formula & case & method & remark & result \\
\hline
single Mg atom on free-standing monolayer 1H-MoTe$_{2}$ with one Te of the top layer substituted by O & initial adsorption site, atom arriving from below & r2SCAN+rVV10 & this method missed its lab check & atom height above the monolayer mid-plane -4.30 Å \\
single Nb atom on free-standing monolayer 1H-MoSe$_{2}$ with one Se of the top layer substituted by O & activated state for permeation through the membrane & r2SCAN+rVV10 & the highest hop lies on one face, not in the crossing & atom height above the monolayer mid-plane -2.55 Å; Q$_{B}$(Nb) 1.05 e; μ_Nb (Hirshfeld) 1.40 μB; total spin magnetic moment 1 μB; nearest-neighbor Nb–Se distance 2.34 Å; nearest-neighbor Nb–Mo distance 2.66 Å \\
single Mg atom on free-standing monolayer 1H-MoSe$_{2}$ with one Se of the top layer substituted by O & deposited from above, final relaxed position & r2SCAN+rVV10 & this method missed its lab check & atom height above the monolayer mid-plane 3.00 Å \\
single Re atom on suspended single-layer 1T-ZrS$_{2}$ with one V_S in the top face & activated state for permeation through the membrane & r2SCAN+rVV10 & - & atom height above the monolayer mid-plane -0.03 Å; Q$_{B}$(Re) -0.24 e; μ_Re (Hirshfeld) 0.45 μB; total spin magnetic moment 1 μB; nearest-neighbor Re–S distance 2.39 Å; nearest-neighbor Re–Zr distance 2.41 Å \\